CN, (010)-oriented slab, ≈11-Å-thick layer by PBEsol+SOC => WF 4.2 eV
La2AsSe [P4/mmm], (110) surface, 15.2 Å film by HSE => WF 2.6 eV